DFT results

According to DFT-r2SCAN, tetragonal Nb2Mn2Ni2AlGa [P-4m2] has a density of states within about 0.4 eV of the Fermi level of 0.743 states/eV per atom and an energy of mixing from NbMnNiAl and NbMnNiGa in the F-43m structure of -0.262 meV/atom.
According to r²SCAN+D3(BJ)-ATM, neutral Cu_{i} in tetragonal LaCu4AsP2 [P4/nmm] (supercell of 32 atoms) has a density of states within about 0.4 eV of the Fermi level of 0.144 states/eV per atom.
At the TM level, cubic Ba2MgPtO6 [Fm-3m] shows a density of states within about 0.4 eV of the Fermi level of 0.654 states/eV per atom.
At the HISS level, neutral Se_{S} (site 2 of 5) in triclinic TaW3S5Se3 [P1] (supercell of 24 atoms) (remark: doubtful: the average over energy may be far from the value at the Fermi level itself, and can even change the other way) shows a density of states within about 0.4 eV of the Fermi level of 0.105 states/eV per atom.
According to DFT-PBEsol, Y2Sc2Ag7Hg [P1] has a density of states within about 0.4 eV of the Fermi level of 0.374 states/eV per atom.
At the SCAN+rVV10 level, Sn_{Si} in tetragonal CaCo2SiGe [I4mm] (site fraction 1/5) shows a density of states within about 0.4 eV of the Fermi level of 0.446 states/eV per atom.
According to DFT-HSE06, Si_{Ge} in orthorhombic MnFeGe [Pnma] (dopant: Si, 25%) has a density of states within about 0.4 eV of the Fermi level of 0.270 states/eV per atom, a spin polarisation near the Fermi level of -3.51 %, a net spin moment of the cell of 22.17 μB and a largest spin moment on one atom of 3.597 μB.
According to DFT-PBEsol, Ti_{Mo} in trigonal MoN [P3m1] (site fraction 1/18) has a density of states within about 0.4 eV of the Fermi level of 0.510 states/eV per atom.
At the DFT-HSE06 level, Ti_{V} in tetragonal TaVPd6 [P4/mmm] (site fraction 1/4) shows a density of states within about 0.4 eV of the Fermi level of 0.293 states/eV per atom, a net spin moment of the cell of 7.835 μB and a largest spin moment on one atom of 2.377 μB.
According to DFT-HSE06, Zr substituting for V (site 1 of 3) in NbVNi [Amm2] (1 in 12) has a density of states within about 0.4 eV of the Fermi level of 0.736 states/eV per atom.
At the DFT-PBEsol level, neutral B_{i} in cubic NiSb2 [Pa-3] (supercell of 24 atoms) shows a density of states within about 0.4 eV of the Fermi level of 0.384 states/eV per atom.
According to DFT (LDA), hexagonal Ir3Rh [P63/mmc] has a density of states within about 0.4 eV of the Fermi level of 1.179 states/eV per atom.
According to r²SCAN+SOC, ZrTaIr2 [P4/mmm] has a density of states within about 0.4 eV of the Fermi level of 0.684 states/eV per atom.
According to HSEsol, tetragonal AgAl6 [I4/mmm] has a density of states within about 0.4 eV of the Fermi level of 0.274 states/eV per atom.
According to DFT-HSE06, Ge_{Al} (site 2 of 7) in monoclinic WAl4 [Cm] (site fraction 1/24) has a density of states within about 0.4 eV of the Fermi level of 0.192 states/eV per atom.
In experiments on ZrSi2 (Cmcm), the Young's modulus is 234.8 GPa (ceramic, 293 K, hot pressed, grain size 20-30 um) and the Poisson's ratio is 0.22. According to DFT-PBEsol, ZrSi2 [P21/m] has a density of states within about 0.4 eV of the Fermi level of 0.274 states/eV per atom, a shear modulus (Hill average) of 102.7 GPa, a Young's modulus (Hill average) of 245.9 GPa, a Poisson's ratio (Hill average) of 0.197, a longitudinal speed of sound in a polycrystal of 7.377 km/s and a transverse speed of sound in a polycrystal of 4.531 km/s.
According to DFT-HSE06, neutral Va_{S} (site 2 of 2) in monoclinic Ta6CoC3S6 [C2/m] (supercell of 32 atoms) has a density of states within about 0.4 eV of the Fermi level of 0.203 states/eV per atom, a spin polarisation near the Fermi level of -3.72 %, a net spin moment of the cell of 3.861 μB and a largest spin moment on one atom of 1.883 μB.
According to DFT-PBEsol, Hg_{Al} in cubic Pt7Al [Fm-3m] (site fraction 1/4) has a density of states within about 0.4 eV of the Fermi level of 0.983 states/eV per atom.
According to r²SCAN+SOC, Zr3PtNiAuZn3 [P3] has a density of states within about 0.4 eV of the Fermi level of 0.552 states/eV per atom.
According to DFT-PBEsol, As_{C} (site 1 of 4) in orthorhombic SnSi5C4Ge2 [Pmm2] (site fraction 1/16) has a density of states within about 0.4 eV of the Fermi level of 0.152 states/eV per atom.
At the DFT-HSE06 level, O substituting for N (site 5 of 5) in HfZr3NbN5 [Cm] (1 in 15) shows a density of states within about 0.4 eV of the Fermi level of 0.257 states/eV per atom.
At the DFT-r2SCAN level, neutral Va_{Si} in tetragonal CaFe2Si2 [I4/mmm] (supercell of 25 atoms) shows a density of states within about 0.4 eV of the Fermi level of 0.526 states/eV per atom, a spin polarisation near the Fermi level of 1.04 %, a net spin moment of the cell of 22.41 μB and a largest spin moment on one atom of 2.616 μB.
At the DFT-HSE06 level, Hf_{Ca} in cubic CaAgCu4 [F-43m] (site fraction 1/4) shows a density of states within about 0.4 eV of the Fermi level of 0.376 states/eV per atom.
At the DFT-r2SCAN level, neutral Ir_{Sc} in trigonal Sc3Ir2Ga3 [P31m] (supercell of 24 atoms) shows a density of states within about 0.4 eV of the Fermi level of 0.560 states/eV per atom.